DFT results

## antiparallel bilayer of GaSe-type AlS on H-MoTe2 sliding from AbA BaaB to AbA CbbC stacking, sites lettered from the bottom, anions in capitals, strained to a common lattice
r²SCAN+rVV10 results
remark: not checked against measurements
sliding barrier (out of AbA BaaB stacking): 19.20 meV per unit cell
sliding barrier per area (out of AbA BaaB stacking): 1.762 meV/Å²
sliding barrier (out of AbA CbbC stacking): 5.70 meV per unit cell
peak interlayer shear stress (out of AbA BaaB stacking): 365 MPa

## bilayer of α-In2Se3-type Ga2S3 (fourfold side down) sliding from AbBcA BaAcB to AbBcA CbBaC stacking, sites lettered from the bottom, anions in capitals
rev-vdW-DF2 results
remark: not checked against measurements; sensitive to the choice of valence shells; a change to the β form may be easier than sliding
sliding barrier (out of AbBcA BaAcB stacking): 15.64 meV per unit cell
sliding barrier per area (out of AbBcA BaAcB stacking): 1.381 meV/Å²
sliding barrier (out of AbBcA CbBaC stacking): 13.78 meV per unit cell

## a parallel bilayer of MoS2 sliding from AbA BcB to AbA CaC stacking, under a vertical pressure of 4 GPa, sites lettered from the bottom, anions in capitals
optB86b-vdW results
remark: not checked against measurements; sensitive to the choice of valence shells
energy barrier to lateral sliding of the layers: 38.54 meV per unit cell
interlayer slip barrier per unit interface area: 4.454 meV Å⁻²
τ_max for interlayer sliding: 1225 MPa

## two-quintuple-layer α-In2Se3 slab (tetrahedral sides adjoining the van der Waals gap) during interlayer slip from AcBbA-BcCaB to AcBbA-CaAbC, under a vertical pressure of 1 GPa, sites lettered from the bottom, anions in capitals
rev-vdW-DF2 results
remark: not checked against measurements; a layer's own planes slip at some shifts, so it may keep its form only by symmetry; sensitive to the choice of valence shells; a change to the β form may be easier than sliding
energy barrier to lateral sliding of the layers: 32.43 meV per unit cell
interlayer slip barrier per unit interface area: 2.276 meV Å⁻²

## 180°-twisted (antiparallel) HfSe2 bilayer whose stacking slides from AbC AcB to AbC BaC, under a vertical pressure of 2 GPa, sites lettered from the bottom, anions in capitals
optB86b-vdW results
remark: not checked against measurements; sensitive to the choice of valence shells
energy barrier to lateral sliding of the layers: 25.10 meV per unit cell
interlayer slip barrier per unit interface area: 2.085 meV Å⁻²
τ_max for interlayer sliding: 486 MPa

## parallel-stacked bilayer BN sliding from the Ab Bc to the Ab Ca configuration, under a vertical pressure of 2 GPa, sites lettered from the bottom, anions in capitals
rev-vdW-DF2 results
remark: not checked against measurements; sensitive to the choice of valence shells
energy barrier to lateral sliding of the layers: 6.67 meV per unit cell
interlayer slip barrier per unit interface area: 1.224 meV Å⁻²
τ_max for interlayer sliding: 420 MPa

## an antiparallel bilayer of boron phosphide on MoS2 sliding from AbA Ba to AbA Cb stacking, sites lettered from the bottom, anions in capitals, strained to a common lattice
r²SCAN+rVV10 results
remark: not checked against measurements
sliding barrier (out of AbA Cb stacking): 25.64 meV per unit cell
sliding barrier per area (out of AbA Cb stacking): 2.918 meV/Å²
sliding barrier (out of AbA Ba stacking): 0.26 meV per unit cell
peak interlayer shear stress (out of AbA Cb stacking): 534 MPa

## bilayer of α-In2Se3-type In2S3 (fourfold side up) on α-In2Se3-type In2S3 (fourfold side down) sliding from AbBcA BaCcB to AbBcA CbAaC stacking, sites lettered from the bottom, anions in capitals
r²SCAN+rVV10 results
remark: not checked against measurements; a layer's own planes slip at some shifts, so it may keep its form only by symmetry; a change to the β form may be easier than sliding
energy barrier to lateral sliding of the layers: 21.46 meV per unit cell
interlayer slip barrier per unit interface area: 1.657 meV Å⁻²

## antiparallel bilayer of CdI2-type PbCl2 on InSe sliding from AbbA BaC to AbbA CbA stacking, sites lettered from the bottom, anions in capitals, strained to a common lattice
r²SCAN+rVV10 results
remark: not checked against measurements
sliding barrier (out of AbbA BaC stacking): 20.56 meV per unit cell
sliding barrier per area (out of AbbA BaC stacking): 1.433 meV/Å²
sliding barrier (out of AbbA CbA stacking): 15.72 meV per unit cell
peak interlayer shear stress (out of AbbA BaC stacking): 293 MPa

## parallel WS2 bilayer whose stacking order changes from AbA BcB to AbA CaC as one layer slides over the other, under a vertical pressure of 8 GPa, sites lettered from the bottom, anions in capitals
optB86b-vdW results
remark: not checked against measurements; sensitive to the choice of valence shells
energy barrier to lateral sliding of the layers: 58.22 meV per unit cell
interlayer slip barrier per unit interface area: 6.697 meV Å⁻²
τ_max for interlayer sliding: 1831 MPa

## parallel MoSe2 bilayer whose stacking order changes from AbA BcB to AbA CaC as one layer slides over the other, under a vertical pressure of 4 GPa, sites lettered from the bottom, anions in capitals
rev-vdW-DF2 results
remark: not checked against measurements; sensitive to the choice of valence shells
energy barrier to lateral sliding of the layers: 43.53 meV per unit cell
interlayer slip barrier per unit interface area: 4.633 meV Å⁻²
τ_max for interlayer sliding: 1223 MPa

## 180°-twisted heterobilayer of SnSe2 atop ZrSe2 sliding from the stacking sequence AbC AcB to AbC BaC, sites lettered from the bottom, anions in capitals, strained to a common lattice
r²SCAN+rVV10 results
remark: not checked against measurements
sliding barrier (out of AbC AcB stacking): 21.13 meV per unit cell
sliding barrier per area (out of AbC AcB stacking): 1.686 meV/Å²
sliding barrier (out of AbC BaC stacking): 8.59 meV per unit cell
peak interlayer shear stress (out of AbC AcB stacking): 352 MPa

## parallel-aligned 2L InSe under interlayer sliding from AbbA-BccB to AbbA-CaaC stacking, under a vertical pressure of 1 GPa, sites lettered from the bottom, anions in capitals
rev-vdW-DF2 results
remark: not checked against measurements; sensitive to the choice of valence shells
energy barrier to lateral sliding of the layers: 31.94 meV per unit cell
interlayer slip barrier per unit interface area: 2.265 meV Å⁻²
τ_max for interlayer sliding: 489 MPa

## antiparallel bilayer of H-WTe2 on H-MoTe2 sliding from AbA BaB to AbA CbC stacking, sites lettered from the bottom, anions in capitals, strained to a common lattice
r²SCAN+rVV10 results
remark: not checked against measurements
interlayer slip barrier from AbA BaB stacking: 40.84 meV per unit cell
sliding energy barrier per unit area from AbA BaB stacking: 3.766 meV Å⁻²
energy barrier Eb for sliding away from the AbA CbC registry: 2.42 meV per unit cell
peak interlayer shear stress on sliding from AbA BaB stacking: 689 MPa

## parallel bilayer of MoSe2 on WSe2 sliding from AbA BcB to AbA CaC stacking, sites lettered from the bottom, anions in capitals, strained to a common lattice
r²SCAN+rVV10 results
remark: not checked against measurements
sliding barrier (out of AbA BcB stacking): 15.25 meV per unit cell
sliding barrier per area (out of AbA BcB stacking): 1.614 meV/Å²
interlayer slip barrier from AbA CaC stacking: 14.20 meV per unit cell
peak interlayer shear stress (out of AbA BcB stacking): 426 MPa

## bilayer of α-In2Se3-type Ga2Se3 (fourfold side up) on α-In2Se3-type Ga2Se3 (fourfold side down) sliding from AbBcA BaCcB to AbBcA CbAaC stacking, sites lettered from the bottom, anions in capitals
rev-vdW-DF2 results
remark: not checked against measurements; sensitive to the choice of valence shells; a change to the β form may be easier than sliding
energy barrier to lateral sliding of the layers: 18.18 meV per unit cell
interlayer slip barrier per unit interface area: 1.448 meV Å⁻²

## an antiparallel bilayer of PtS2 sliding from AbC AcB to AbC BaC stacking, under a vertical pressure of 8 GPa, sites lettered from the bottom, anions in capitals
optB86b-vdW results
remark: not checked against measurements; sensitive to the choice of valence shells
energy barrier to lateral sliding of the layers: 82.00 meV per unit cell
interlayer slip barrier per unit interface area: 7.539 meV Å⁻²
τ_max for interlayer sliding: 1822 MPa

## HfS2-on-GaS bilayer (parallel, AbbA BcA → AbbA CaB sliding), sites lettered from the bottom, anions in capitals, strained to a common lattice
r²SCAN+rVV10 results
remark: not checked against measurements
sliding barrier (out of AbbA BcA stacking): 18.33 meV per unit cell
sliding barrier per area (out of AbbA BcA stacking): 1.633 meV/Å²
sliding barrier (out of AbbA CaB stacking): 7.52 meV per unit cell

## PtSe2-on-GaSe bilayer (parallel, AbbA BcA → AbbA CaB sliding), sites lettered from the bottom, anions in capitals, strained to a common lattice
r²SCAN+rVV10 results
remark: not checked against measurements
sliding barrier (out of AbbA CaB stacking): 18.23 meV per unit cell
sliding barrier per area (out of AbbA CaB stacking): 1.522 meV/Å²
sliding barrier (out of AbbA BcA stacking): 15.68 meV per unit cell